Simulation summary

With BEEF-vdW, we obtain for Au(Pt) in orthorhombic RhPt2ZnO6 [Cmmm] (1 out of 6) a near-Fermi-level density of states (DOS, window half-width ≈ 0.4 eV) of 0.319 states/eV per atom and a spin polarization ratio near the Fermi energy of -3.99 %.